Computed values

Crystal; Space group; System; Method; Remark; Result
Si–O bond-breaking reaction between the F⁻ ion and Si(OH)3-OH under aqueous conditions; -; 6 further explicit waters, etchant at 1 mol/L, an alternative to the lowest path found, associative path; ωB97M-V/C-PCM//B3LYP-D4; this method missed its lab check; Gibbs energy barrier at 25 °C (largest rise from the reactants or any minimum reached first) 65.3 kJ/mol
AlP (F-43m) with Se on 6.25% of the P sites (1.5×10²¹ cm⁻³); -; periodic array of neutral dopants, at the undoped r2SCAN lattice, no spin-orbit coupling; TASK on r²SCAN geometries; the same calculation in HSE06 missed its lab check; "Fermi level above the valence band edge 3.008 eV; optical effective mass of the electrons 0.417 m_e; unscreened plasma energy 2.24 eV"
beta-Ga2O3; -; (O_i–Sn_Ga) defect complex, charge 0, spin 1/2, on the Ga site with 6 O at a mean 2.00 Å, about C1 symmetry, nucleus: Sn with 7 O at 2.04 to 2.20 Å, part of the defect, 2.2 Å from the atom with the most spin; hybrid DFT (HSE06); this charge is never the stable one; "net spin on the atom (in its Voronoi cell) -0.009 electrons; net s spin on the atom (in its PAW sphere) -0.008 electrons; net p spin on the atom (in its PAW sphere) -0.008 electrons; net d spin on the atom (in its PAW sphere) 0.001 electrons; net f spin on the atom (in its PAW sphere) 0.002 electrons"
one Sc atom on free-standing graphene with a six-atom hole (one ring) whose 6 rim atoms each carry one F; -; -; RPBE on r²SCAN+rVV10 geometries; "the same calculation in r2SCAN+rVV10 missed its lab check; a lower state that displaces an atom of the sheet isn't counted"; "binding energy (at its deepest site, against the free atom, positive if bound) 1.57 eV; energy relative to an adatom on the pristine sheet (at its deepest site) -0.71 eV"
molybdenite (MoS2); P6_3/mmc; Ti_Mo, 2H polytype, at the measured lattice, charge 0, atom: Mo with 6 S at 2.39 to 2.40 Å, 3.2 Å from the defect; DFT (r2SCAN); -; "Bader charge of Mo (ground state) 1.25 e; change in the Bader charge of Mo (from the perfect crystal) 0.01 e"
polar orthorhombic HfO2; Pca2_1; (C_O–C_O) defect complex, charge +4, at a 4-fold site of O, C1 symmetry, local vibrational mode: the highest of 4, shared by the defect's C and C; PBEsol at r²SCAN's lattice; its lab check passed, but had no case like this; harmonic wavenumber 1478 cm-1
hexagonal Ru; P6_3/mmc; randomly distributed substitutional Rh on Ru sites, 25.0 per 100 lattice sites; r²SCAN on PBEsol geometries; -; "rough share of the projected density of states at the Fermi level (on Ru) 74 %; rough share of the projected density of states at the Fermi level (on Rh) 26 %"
gallium zinc oxide (amorphous, 1 Ga per 2 Zn); -; O atom (neighbours Ga at 1.86 Å (which has 4 O), Ga at 1.88 Å (5 O), Zn at 1.96 Å (4 O)), defect-free, quenched sample 5, 1 eV broadening, energy scale calibrated to ZnO's measured peak; r²SCAN with half a core hole; "such values missed their lab check; a learned potential made the glass"; "onset of the O K-edge absorption (where the cross-section reaches 0.25 Mb) 532.64 eV; centroid of the O K-edge absorption (over 528 to 548 eV) 539.29 eV; peak energy of the O K-edge absorption (1st of 2 peaks) 535.0 eV; peak energy of the O K-edge absorption (2nd of 2 peaks) 536.6 eV"
pristine Mo(110); -; "surface Mo atom (bonded to 10 Mo, and to 2 C of the adsorbate; level with the adsorbate-free surface's top heavy atom) beside intact adsorbed CoCp2, coverage 0.89 per nm²"; PBEsol ΔSCF on r²SCAN+rVV10 geometries; "its lab check passed, but had no case like this; partly dissociated, with a bond stretched by over 18%"; "core-level Mo 3d5/2 binding energy (from the Fermi level, calibrated to one measured line) 227.75 eV; core-level Mo 3d5/2 binding-energy shift (relative to the substrate's own line) -0.15 eV"
reaction Hf(CH3O)(MeCp)2(CH3)* + H* → Hf(CH3O)(MeCp)(CH3)* + MeCpH* on Si-terminated HfSi(210) (axes b < c < a); -; MeCpH: 1-methylcyclopentadiene; rev-vdW-DF2; this method puts whole depositions too far uphill; reaction energy (each species adsorbed separately) -0.56 eV
V_Al near the interface of coherently strained Al0.5Ga0.5N on GaN(0001); -; 3.5 Å into the Al0.5Ga0.5N from interface 2, the N face, (000-1), of GaN against Al0.5Ga0.5N, at a site bonded to 4 N, Fermi level at the VBM of GaN, against fcc Al; HISS; "one site in one model; a hybrid's energy for a metal is a doubtful reference; not checked against measurements"; "formation energy (charge 0) 10.04 eV; formation energy (charge -1) 11.55 eV; formation energy (charge -2) 13.70 eV; formation energy (charge -3) 16.19 eV"
α-quartz SiO2(0001) with 9.7 geminal silanols per nm² plus 2.8 HF per nm²; -; one impact of a neutral 25 eV Ar atom, incident along the normal, aimed at a point 0.1 Å from the highest Si atom, on a line that passes 1.57 Å from H 1.6 Å above the top and 1.78 Å from O 1.6 Å above the top, slab at 0 K; r²SCAN molecular dynamics; one trajectory, not a mean; "greatest depth of the Ar (below the host's highest atom, negative above it) -0.09 Å; closest approach of the projectile to any H atom 1.94 Å; closest approach of the projectile to any O atom 1.81 Å; closest approach of the projectile to any Si atom 1.77 Å"
SiCl4* → SiCl3* + Cl* on Ni/Si-terminated NiSi(111) with 1.7 preadsorbed CH2CHCH2 per nm²; -; 1.16 nm² cell; harmonic transition-state theory on RPBE//rev-vdW-DF2; "DFT didn't follow the whole path; may be too fast, as any rise to the separated fragments isn't counted"; log10 of the reaction probability per collision from the gas (300 °C, if the layer doesn't block it) -13.3
amorphous In-Ga-Zn-O (In:Ga:Zn = 2:1:3); -; "Zn atom (bonded to 4 O; 3.45 Å from the defect) at an O vacancy (charge +2; the missing O was bonded to 2 In and 2 Zn; nearest metals In at 2.4 Å, In at 2.4 Å, Zn at 2.6 Å, Zn at 3.4 Å and Zn at 3.5 Å)"; DFT (r2SCAN); "not checked against measurements; a learned potential made the glass; without the cell's charged background, about 0.2 eV higher per unit of positive charge; with the core hole its sign may differ"; "initial-state Zn 1s binding-energy shift (relative to its element's mean in the defect-free film) 0.25 eV; initial-state Zn 1s binding-energy shift (relative to the same atom without the defect) 0.33 eV"
wurtzite GaN; -; (F_N–Al_Ga) defect complex, charge 0, atom: F with 1 Al at 1.75 Å and 1 Ga at 2.00 Å, part of the defect; r²SCAN ΔSCF; such values missed their lab check, which had only other elements; "core-level F 1s binding-energy shift (relative to F on N's site at charge +2) -1.32 eV; initial-state part of the F 1s shift (relative to F on N's site at charge +2) -1.88 eV; final-state (screening) part of the F 1s shift (relative to F on N's site at charge +2) 0.56 eV"
Si adatom on MoSi2(110) (C11b, Mo/Si-terminated); -; ideal cut; DFT-PBEsol; "not checked against measurements; this ideal face wouldn't be stable in equilibrium; may not be converged with the cell's size"; effective formation energy (against the bulk, stoichiometric crystal at 300 °C) -0.12 eV
amorphous InGaZn4O7 capped with amorphous Al2O3; -; "O atom (bonded to 1 H at 0.98 Å and 2 Al at 1.80 to 1.86 Å; bonded to the added H; 3.1 Å into the amorphous Al2O3 from the interface) at an O vacancy with added H (charge +3; 3.7 Å into the amorphous Al2O3 from the interface) in a stack"; PBEsol ΔSCF on HSE06 geometries; "atoms' shifts narrowly missed their lab check; one small model of the interface; includes a wider rearrangement of the stack; atoms move off their sites; the passivant doesn't stay bonded at the defect; a lower structure may be missing"; "core-level O 1s binding-energy shift (relative to the mean line inside the amorphous Al2O3 without the defect) 2.52 eV; initial-state part of the O 1s shift (relative to the mean line inside the amorphous Al2O3 without the defect) 2.12 eV; final-state (screening) part of the O 1s shift (relative to the mean line inside the amorphous Al2O3 without the defect) 0.40 eV"
monoclinic ZrO2; P2_1/c; Te_O, charge +1, spin 1/2, on the O site with 3 Zr at a mean 2.09 Å, about C1 symmetry, nucleus: O with 4 Zr at 2.18 to 2.30 Å and 1 O at 2.51 Å, 2.88 Å from the atom with the most spin; PBEsol on HSE06 geometries; this charge is never the stable one; "isotropic ¹⁷O hyperfine coupling a -23.9 MHz; axial ¹⁷O hyperfine coupling b (A∥ = a + 2b) -7.08 MHz; net spin on the atom (in its Voronoi cell) 0.056 electrons"
short-circuited Au/PbTiO3/Au heterostructure (tetragonal P4mm film, all layers (001)-oriented); -; 17 cation planes thick, ending in TiO2, fcc Au strained to fit the film, abrupt single-domain model, planes counted from the interface that the polarization points away from; r²SCAN+rVV10; "not checked against measurements; the electrode is strained by up to 5.7%"; "mean cation Bader charge in cation plane 13 2.31 e; mean cation Bader charge in cation plane 14 1.43 e; mean cation Bader charge in cation plane 15 2.31 e; mean cation Bader charge in cation plane 16 1.44 e; mean cation Bader charge in cation plane 17 2.19 e"
Ti(N(CH3)2)2Cl2 adsorbed on Si-terminated C54-TiSi2(111) precovered with 5.1 I per nm²; -; 1.36 nm² cell; optB88-vdW//rev-vdW-DF2; "the same calculation in rev-vdW-DF2 missed its lab check on clean surfaces; it binds differently on the clean surface"; change in adsorption energy from the clean surface (positive if weaker) 0.98 eV
gas-phase dissociative ionization e⁻ + NbCl4(OSiMe3) → NbCl3(OSiMe3)⁺ + Cl + 2 e⁻; -; -; B2GP-PLYP-D3(BJ)//ωB97X-D3(BJ); not checked against measurements; thermochemical threshold energy at 0 K 9.94 eV
theta-Al2O3; -; Hf_Al, charge 0, spin 1/2, on the Al site with 6 O at a mean 1.93 Å, about Cs symmetry, nucleus: Al with 6 O at 1.81 to 1.99 Å, 3.05 Å from the atom with the most spin, mean of 2 alike; r²SCAN on HSE06 geometries; -; "quadrupole coupling eQVzz/h of ²⁷Al -4.72 MHz; net spin on the atom (in its Voronoi cell) 0.011 electrons"
Ca on Ga's site with added H near the interface of Al2O3 on GaN(0001); -; 3.3 Å into the GaN from interface 1, the Ga face, (0001), of GaN against Al2O3; DFT (r2SCAN); "one site in one model; its depth differs with its charge; not checked against measurements"; "binding energy (positive if bound) relative to interstitial H 5.1 Å into the GaN (Fermi level at the VBM of GaN) 1.32 eV; binding energy (positive if bound) relative to interstitial H 5.1 Å into the GaN (Fermi level at mid-gap of GaN) 1.66 eV; binding energy (positive if bound) relative to interstitial H 5.1 Å into the GaN (Fermi level at the CBM of GaN) 1.43 eV"
IrSi(011) slab with one Zr atom substituted at the Ir site 0.6 Å below its Si-terminated surface; -; axes b < a < c, Zr relaxes off the site; RPBE on rescaled rev-vdW-DF2 geometries; the same calculation in rev-vdW-DF2 missed its lab check on pure metals; substitution energy (Zr taken from solid Zr, Ir returned to solid Ir) 0.09 eV
gaseous Y(OH)(OEt)2; -; name: diethoxo(hydroxo)yttrium; ωB97M-V without VV10//ωB97X-D3(BJ); -; dipole moment 0.22 D
Si; Fd-3m; interstitial Na at the 30° Shockley partial, Burgers vector 1/6⟨112⟩, line along ⟨110⟩, glide plane (111), core structure: glide set, with its core atoms paired along the line, one defect per 15.4 Å of line; DFT (r2SCAN); -; "distance from Na to its nearest atom (in the bulk, charge +1) 2.51 Å; Löwdin charge of Na (in the bulk, charge +1) 0.76 e"
the aqueous oxidation of the Si-H bond of Si(SiH3)2F-H (a cluster model of silicon) by ClO⁻; -; 3 further explicit waters, etchant at 1 mol/L, multistep oxidation; PBE0-D3(BJ)/SMD//B3LYP-D4; "this method missed its lab check; no saddle was found, so a constrained structure stands in for it"; Gibbs energy of the first transition state relative to the separated reactants (Si-O forms, 25 °C) 40.6 kJ/mol
bare diamond(100) with symmetric dimers (2×1); -; etch step F2(g) → 2 F (each on 1 C) (F2 breaking its F-F bond), 1.01 nm² cell; HSE06-D3(BJ)//r²SCAN+rVV10; "not checked against measurements; r2SCAN+rVV10's magnetism here may be an artefact"; reaction energy (from the separated reactants to the product) -7.39 eV
tetragonal PbTiO3; -; Ir_Ti, in the growth that favours it most, with chemical potentials relative to the elements of 0 eV for Ir and -7.22 eV for Ti; r²SCAN with HSE06 band edges; not checked against measurements; "formation energy with Fermi level at valence band top (charge +5) 0.63 eV; formation energy with Fermi level at valence band top (charge +4) 0.22 eV; formation energy with Fermi level at valence band top (charge +2) -0.17 eV; formation energy with Fermi level at valence band top (charge +1) 0.47 eV; formation energy with Fermi level at valence band top (charge 0) 1.56 eV; formation energy with Fermi level at valence band top (charge -1) 2.91 eV"
beta-Si3N4; P63/m; Mg on Si's site next to Si on N's site, in its lowest form at each charge; DFT (r2SCAN); "its two charges lie on unlike sites or axes; not checked against measurements"; "transition level above valence band (+3/+1) 1.55 eV; pressure coefficient of the transition level's height above the valence band (+3/+1) 5 meV/GPa; pressure coefficient of the transition level's depth below the conduction band (+3/+1) 9 meV/GPa"
gas-phase oxidative addition of CH3OH to Ru(CH2CHCHCH2)(CO)2 to form RuH(CH2CHCHCH2)(CH3O)(CO)2; -; -; transition-state theory with Eckart tunneling on ωB97M-V//ωB97X-D3(BJ); "this method missed its lab check on rates; part of the path wasn't followed, so the barrier may be higher; may be far slower at low pressure"; "log10 of the rate constant in cm³ molecule⁻¹ s⁻¹ (100 °C, high-pressure limit) -26.8; log10 of the rate constant in cm³ molecule⁻¹ s⁻¹ (200 °C, high-pressure limit) -24.3; log10 of the rate constant in cm³ molecule⁻¹ s⁻¹ (300 °C, high-pressure limit) -22.7; log10 of the rate constant in cm³ molecule⁻¹ s⁻¹ (400 °C, high-pressure limit) -21.5"
w-AlN; -; (V_N–B_Al) defect complex, net spin 1 μB at charge 0 and 0 μB at charge -1; HISS; "a lower electronic state was found; such values missed their lab check"; "vertical photoionization energy (electron release from charge -1) 3.24 eV; vertical emission energy if radiative (hole capture at charge -1) 3.38 eV"